DFT results

[vdW-DF2] hexagonal BaGeTeO6 (space group P-6c2, No. 188) (remark: doubtful): hole effective mass (harmonic mean over directions) = 2.032 m0
[r2SCAN+SOC] tetragonal SrCu2Ge2 (space group I4/mmm, No. 139): average volume per atom = 18.4 Å^3/atom
[DFT (PBEsol)] monoclinic Ag6AsPS8 (space group Pm, No. 6): ΔH_f = -0.15 eV atom⁻¹
[rMS-RPBEl] Pt4Si3Ge5 (space group P-43m) (remark: doubtful): enthalpy of mixing ΔH_mix from the Fm-3m end members PtSi2 and PtGe2 = 28.12 meV atom⁻¹
[DFT (PBEsol)] KNaCdSe2 (space group I-4m2), on the lattice of KNaCdTe2 (remark: without LO-TO splitting): highest phonon wavenumber at q = 0 (without LO–TO splitting) = 219 1/cm
[rVV10] monoclinic ordered AlSI0.5Br0.5 (space group Cm, No. 8), shear strain of +1.2% between the [010] and [100] directions: energy difference ΔE with respect to the unstrained lattice = 0.104 meV atom⁻¹, shear stress τ = 0.101 GPa
[r2SCAN meta-GGA] rhombohedral NiY2GeO6 (space group R-3, No. 148): effective mass of electrons = 2.00 m0
[HSE06 hybrid DFT] cubic ordered V3Sn0.5Ge0.5 (space group Pm-3, No. 200): ΔH_f = -0.27 eV atom⁻¹
[HSE06+D3(BJ)] orthorhombic IF3 (iodine trifluoride) (space group Cmc21, No. 36): wavenumber of the lowest-lying optical phonon at the Brillouin zone centre (negative if imaginary) = 35.67 1/cm
[r2SCAN meta-GGA] MnNiCu2 (space group I4/mmm), on the lattice of MnPtCu2: density of electronic states g(E) within roughly 0.2 eV on either side of the Fermi level = 0.438 states/eV per atom, Fermi-surface average of v_F = 5.604 10⁵ m/s, DOS spin polarization near E_F = -32.82 %, max. atomic spin moment m_s = 4.052 μ_B
[HSE06 hybrid DFT] Mo2TiTe6 (space group C2/m) (remark: doubtful): density of electronic states g(E) within roughly 0.2 eV on either side of the Fermi level = 0.217 states/eV per atom
[optPBE-vdW] periclase (magnesium oxide), uniaxially strained by -2% along [001]: energy difference ΔE with respect to the unstrained lattice = 3.263 meV atom⁻¹, uniaxial stress (+ tensile, − compressive) = -5.457 GPa
[DFT-LDA] MgZrIrAl (space group F-43m): ΔH_f = -0.68 eV atom⁻¹
[PET-OMAD-S (machine-learned potential)] Sn3CSi6 (space group Cm): bulk elastic modulus = 79 GPa
[PET-OMAD-S+D3(BJ) (machine-learned potential)] Ba2CuAgCd2S5 (space group Cm): ΔH_f = -1.14 eV atom⁻¹
[HSE06 hybrid DFT] CoPtAl2 (space group Pmc21) (remark: doubtful: the cell's symmetry or starting geometry may have kept it from a lower structure): ΔH_f = -0.54 eV atom⁻¹